Formula & Symmetry & Method & Result \\
\hline
Cs₄PbNp₃O₁₂ & Im3̄m, No. 229 & r2SCAN+U & per-atom electron population of the occupied Cs(5p) states 5.9; occupied Cs 5p band centre relative to the VBM -6.20 eV; per-atom electron population of the occupied Pb(6s) states 1.8; occupied Pb 6s band centre relative to the VBM -5.85 eV; per-atom electron population of the occupied Pb(6p) states 0.9; occupied Pb 6p band centre relative to the VBM -3.55 eV \\
ZnInGa₅ & P4/mmm, No. 123 & DFT (r2SCAN) & per-atom electron population of the occupied Zn(3d) states 9.9; centroid of the occupied Zn 3d PDOS (E_F = 0) -7.87 eV; per-atom electron population of the occupied In(5s) states 1.1; centroid of the occupied In 5s PDOS (E_F = 0) -4.86 eV; per-atom electron population of the occupied In(5p) states 1.7; centroid of the occupied In 5p PDOS (E_F = 0) -3.90 eV \\
CaSc₂In₃ & P4/mmm, No. 123 & DFT (r2SCAN) & per-atom electron population of the occupied Sc(3d) states 1.9; centroid of the occupied Sc 3d PDOS (E_F = 0) -1.71 eV; per-atom electron population of the occupied In(5s) states 1.3; centroid of the occupied In 5s PDOS (E_F = 0) -5.84 eV; per-atom electron population of the occupied In(5p) states 2.5; centroid of the occupied In 5p PDOS (E_F = 0) -2.38 eV \\
BaLaAgSi3 & Fmmm & DFT (r2SCAN) & per-atom electron population of the occupied Ag(4d) states 9.8; centroid of the occupied Ag 4d PDOS (E_F = 0) -5.67 eV; per-atom electron population of the occupied Si(3p) states 3.2; centroid of the occupied Si 3p PDOS (E_F = 0) -3.12 eV \\